Computed values

gas-phase dissociation V(SiH3)Cl3⁺ (rearranged) → V(SiH3)Cl2⁺ (rearranged) + Cl
functional: ωB97M-V//ωB97X-D3(BJ)
remark: not checked against measurements; unsure, as CCSD(T) disagrees
dissociation energy at 0 K: 3.12 eV

a shorted capacitor of polar (Pca21) Hf0.5Zr0.5O2 (111) between Ru(0001) electrodes, 6 cation planes thick, ordered alloy, hcp Ru strained to fit the film, abrupt single-domain model, polarization counted from cubic fluorite, with Si in place of all the outermost cations at its top interface, polarized away from the top interface
functional: RPBE on r2SCAN+rVV10 geometries
remark: not checked against measurements; the film became distorted at an interface
electric field across the film thickness (negative when opposing the polarisation): 1.8 MV/cm

Cu₂O(100) with 5.6 bridging OH/nm² (model of native copper oxide), reaction O-H* + MoCl5 → O-MoCl4* + HCl at a full inhibitor layer of aniline (bound by aniline + OH* → C6H6N* + H2O; 4.2 per nm²), 1.43 nm² cell, gas at 10 Pa
functional: transition-state theory on optB88-vdW//r2SCAN+rVV10
remark: not checked against measurements; the adsorbed precursor is ionized, so this holds only at about one per cell; with estimated vibrations
log10[k(400 °C)/s⁻¹] for the adsorbed precursor state reacting: -4.0

isolated neutral Ne–Ge atom pair, lowest electronic state found, head-on collision, by centre-of-mass energy
functional: scalar-relativistic MP2
remark: not checked against measurements; less sure, as one determinant describes the pair poorly
r_min(E = 300 eV): 0.645 Å

Mg/Hf co-substituted wurtzite AlN with cation-site fractions of 12.5% Mg and 12.5% Hf, stress-free, one quasi-random Al36Mg6Hf6N48 cell
functional: r2SCAN
remark: the same calculation in r2SCAN+rVV10 missed its lab check
ε∞,⊥: 4.60
optical dielectric constant along the c-axis: 4.88

c-BN, Co-on-B substitution (Co_B)
functional: r2SCAN with HSE06 band edges
remark: this method missed its lab check on levels
zero-phonon line (ZPL) for electron capture at q = 0: 3.12 eV
Franck–Condon shift for electron capture at charge 0: 0.45 eV
mean phonon energy ħω for electron capture at q = 0: 133 meV
lower limit on the Huang–Rhys factor for electron capture by a center of charge 0: 3.4
classical barrier height Eb for radiationless electron capture at defect charge 0: 3.98 eV
emission bandwidth at 300 K for electron capture by a center of charge 0: 0.58 eV

the aqueous half-reaction [Co(NH3)3(H2O)3]³⁺ + e⁻ ⇌ [Co(NH3)3(H2O)3]²⁺
functional: ωB97M-V/SMD//B3LYP-D4 with no outer waters and a literature proton hydration energy
remark: this method missed its lab check; the method's mean absolute error on like measurements is 0.49 V; a species may have a lower form
E⁰ vs. standard hydrogen electrode: 1.58 V

HfO₂ with an interfacial layer of SiO₂ on Si₀.₅Ge₀.₅(001) strained to match silicon, Si atom (bonded to 1 Si at 2.36 Å and 3 Ge at 2.38 to 2.39 Å; 7.4 Å into the Si0.5Ge0.5 from the Si0.5Ge0.5/SiO2 interface at the channel's lower face) in a stack
functional: PBEsol ΔSCF on HSE06 geometries
remark: atoms' shifts narrowly missed their lab check; one small model of the interface; the alloy is an ordered stand-in; the frozen core made Si's shifts 12% too large in test molecules
ΔEB(Si 2p) referenced to the average line position inside the Si₀.₅Ge₀.₅: 0.01 eV
Si 2p core-level shift in the initial-state approximation, referenced to the mean line inside the Si₀.₅Ge₀.₅: 0.01 eV
screening contribution to the Si 2p binding energy shift relative to the average in the Si₀.₅Ge₀.₅ interior: 0.00 eV